First-principles data

1. orthorhombic TiFeSi (Pnma), neutral Si vacancy (V$_\text{Si}$), 24-atom supercell, referenced to the pure elements: HSE06 (remark: doubtful: it includes the strain energy of another functional's geometry) defect formation energy 5.6 eV